Computed values

## cubic Rh (Fm3̄m, no. 225), Ag randomly substituted for Rh, 12.0 per 100 lattice sites, atoms at rest, averaged over directions
PBEsol + Kubo-Greenwood results
residual (zero-temperature) resistivity: 25.1 uOhm cm
residual electrical resistivity normalized by defect concentration: 2.1 μΩ cm per % of sites

## gas-phase dissociation BCl2(hmds)⁻ → BCl(hmds) + Cl⁻, hmds: bis(trimethylsilyl)amido
ωB97M-V//ωB97X-D3(BJ) results
remark: not checked against measurements; the ion is at best metastable; a dipole-bound anion wouldn't show in this basis
dissociation energy D_0: 1.41 eV

## clean In₀.₅Ga₀.₅As(110) surface, surface Ga atom (bonded to 3 As, and to O of the adsorbate; 0.6 Å below the adsorbate-free surface's top heavy atom) beside intact adsorbed MoO2Cl2, coverage 0.69 per nm²
r²SCAN+rVV10 results
remark: the alloy is an ordered stand-in
minimum bond distance r_min(Ga–As): 2.45 Å
largest bonded Ga–As distance: 2.46 Å
Ga(surface)-O(adsorbate) bond distance: 2.06 Å

## Ge-O bond scission of GeF₃-OSi(OH)₃ by water in aqueous solution, as a cluster model of Ge silicate, 3 further explicit waters, in pure water, associative path
ωB97M-V/SMD//B3LYP-D4 results
remark: this method missed its lab check
relative electronic energy of intermediate 3 (adduct, separated reactants as zero): -101.1 kJ/mol
relative electronic energy of the H-transfer transition state TS4 (separated reactants as zero): -79.7 kJ/mol
electronic energy of INT4 (adduct) relative to the separated reactants: -79.2 kJ/mol
electronic energy of the fifth transition state relative to the separated reactants (Ge-O breaks and H transfer): -75.7 kJ/mol
Eel(product complex) − Eel(separated reactants): -103.4 kJ/mol

## cubic In₂O₃, Ti-O pair (Ti_In–Oᵢ), charge +2, spin 1/2, on the In site with 6 O at a mean 2.19 Å, about C1 symmetry, nucleus: In with 6 O at 2.13 to 2.24 Å, 4.94 Å from the atom with the most spin
r²SCAN on HSE06 geometries results
remark: the isotropic part lacks core polarization
¹¹⁵In isotropic hyperfine constant: -11.6 MHz
anisotropic ¹¹⁵In hyperfine interaction constant b (A∥ = a + 2b): 0.68 MHz

## WOF4 adsorbed on Si-terminated tetragonal WSi2(112) precovered with 3.2 N(CH3)2 per nm², 1.24 nm² cell
RPBE//rev-vdW-DF2 results
remark: the same calculation in rev-vdW-DF2 missed its lab check on clean surfaces
surface binding energy of the adsorbate, Eb (negative if bound): 0.22 eV
adsorption energy difference from the bare surface (positive if weaker): 0.23 eV

## α-Al2O3 (R-3c), Nb on Al's site, charge 0, spin 1, about C3 symmetry, nucleus: Nb with 6 O at 2.04 to 2.13 Å, part of the defect and with the most spin
PBEsol on HSE06 geometries results
site spin magnetisation (Voronoi-cell integration): 1.441 electrons

## initially bare Si(100), with buckled dimers (p(2×2)), after adding 13.5 F per nm², one impact of a neutral 5 eV H atom, incident along the normal, aimed at a point 0.1 Å from the highest Si atom, on a line that passes 1.30 Å from F 0.8 Å above the top and 1.50 Å from F 0.6 Å above the top, slab at 0 K, depths below the host's highest atom, negative above it
r²SCAN molecular dynamics results
remark: one trajectory, not a mean
nearest-neighbor distance dNN of the projectile at 12.7 fs: 1.97 Å
nearest-neighbor distance dNN of the projectile at 14.8 fs: 2.45 Å
nearest-neighbor distance dNN of the projectile at 16.9 fs: 2.35 Å
nearest-neighbor distance dNN of the projectile at 19.1 fs: 2.42 Å
nearest-neighbor distance dNN of the projectile at 21.2 fs: 2.65 Å
nearest-neighbor distance dNN of the projectile at 23.4 fs: 2.99 Å